thermal ALD of MoSi2 on Mo/Si-terminated tetragonal MoSi2(110) from MoI4, then Si3H8 (doses: 10 Pa for 2 s then 100 Pa for 10 s, with 5 s purges) was studied in a mean-field microkinetic model on RPBE//rev-vdW-DF2 (worse than guessing on published processes) (remark: this model missed its lab check; growth from the precursor alone may be false; some by-products' volatility is assumed; a dose's limit may be the assumed depth at some temperatures), where its T_min of the ALD window (scan range 50–400 °C) equals 250 °C and its maximum ALD window temperature in a 50–400 °C scan equals 350 °C.

thermal ALD of iridium on (111)-oriented iridium by sequential exposure to Ir(C2H4)2(acetylacetonate) and H2O (doses: 10 Pa for 2 s then 100 Pa for 10 s, with 5 s purges, acac: acetylacetonate) was studied in a mean-field microkinetic model on rev-vdW-DF2 (worse than guessing on published processes) (remark: this model missed its lab check; the model has no sink for the precursor's carbon, so any that stays limits growth; rests on which adsorbates are assumed to crowd each other; the precursor may go on decomposing, so the real window may end far lower; the film may be impure), where its T_min of the ALD window (scan range 50–400 °C) equals 225 °C.